{"compound": "stibnite Sb2S3", "system": "Zr at the Sb position, at the 4c position, 5 × S at ⟨d⟩ = 2.70 Å", "method": "r²SCAN+rVV10 with HSE06 band edges", "remark": "a lower state may be missing; this method missed its lab check", "q_max (stable charge states) [e]": 1, "q_min (lowest stable charge state) [e]": -1}
{"compound": "SiF4 + CH3CH(CH3)OH → SiF3OCH(CH3)2 + HF (gas-phase protonolysis)", "method": "ωB97X-D3(BJ)", "ΔS of reaction at 1 bar and 298 K [J/(mol K)]": -14.6, "reaction zero-point energy change ΔE_ZPE [kJ mol⁻¹]": -5.6}
{"compound": "SiO2/Si(001) (biaxial strain: 1.5%, compressive)", "system": "Si atom (bonded to 3 Si at 2.35 to 2.51 Å; 2.0 Å from the defect's centre; 6.2 Å into the Si from the interface) at a Si vacancy (charge 0; 7.7 Å into the Si from the interface) in a stack", "method": "r²SCAN ΔSCF on HSE06 geometries", "remark": "atoms' shifts narrowly missed their lab check; one small model of the interface; the frozen core made Si's shifts 12% too large in test molecules", "ΔE_B(Si 2p) relative to the same atom in the defect-free system [eV]": 0.09}
{"compound": "the second transition state in the aqueous cleavage of the Si-N bond of Si(OH)3-NHSiH3 (a cluster model of silicon nitride) by HF", "system": "6 further explicit waters, etchant at 1 mol/L, associative path; at this point: Si-N breaks", "method": "B3LYP-D4/C-PCM", "Si–N distance to the leaving group [Å]": 2.886, "unsigned wavenumber of the imaginary mode [cm-1]": 49}
{"compound": "amorphous In-Ga-Zn oxide (In:Ga:Zn = 1:3:6)", "system": "Ga atom (with a share of the trapped electrons; neighbours O at 1.90, 1.92 and 1.96 Å; nearest metal Zn at 2.43 Å; 3.41 Å from the defect) at interstitial H (charge -1; as a hydroxyl; nearest metals Ga at 2.5 Å, Zn at 2.5 Å, In at 3.0 Å, In at 3.0 Å and Ga at 3.0 Å)", "method": "DFT (r2SCAN)", "remark": "such values missed their lab check; a learned potential made the glass; it may ionize in a larger cell; metals trap two of the electrons, and in HSE06 such forms are almost never as stable as charge +1; the sign means little, as η is near 1", "nuclear quadrupole coupling constant C_Q of ⁷¹Ga [MHz]": 17.6, "electric field gradient asymmetry parameter": 0.89}
{"compound": "splitting of Hf(NH3)Br3* into HfBr3* + NH3* on the mixed hafnium/nitrogen-terminated HfN(100) surface", "method": "rev-vdW-DF2", "remark": "this method puts whole depositions too far uphill", "reaction energy relative to isolated adsorbed species, without coadsorbate interactions [eV]": 0.11}
{"compound": "non-crystalline SiOCN with 11 atom % H (represented by Si40O40N18C10H14)", "system": "reaction Si-O + H2S → Si-SH + H-O of one molecule with one Si-O bond, at one 1.68 Å bond picked for a low product, with the attacked Si bonded to 2 O, 1 N and 1 C, and the leaving O to 2 Si at an angle of 153° to the bond", "method": "PBE0-D3(BJ) on r²SCAN+rVV10 geometries", "remark": "the glass is a bond-switching model", "computed E_g (Γ point, unreacted cell without the molecule) [eV]": 6.46, "computed reactant-state energy gap of the cell at the Gamma point (molecule alongside) [eV]": 6.24, "computed Γ-point band gap of the cell at the transition state [eV]": 5.40, "computed product-state energy gap of the cell at the Gamma point [eV]": 6.50}
{"compound": "clean Si(001)-(2×1) surface", "system": "band of the symmetric Si-Cl stretch of Cl bonded to Si (mixed with the Ge-Si stretch of Si bonded to three Cl and Ge; one mode per cell) at the reacting site after the step SiHCl3(g) → SiCl3* + H* (at the two atoms of one dimer (bare Ge and bare Ge)), computational cell 2.4 nm² in area", "method": "DFT (PBEsol)", "remark": "the product may have lower forms", "mean bond distance of the stretching bonds [Å]": 2.057}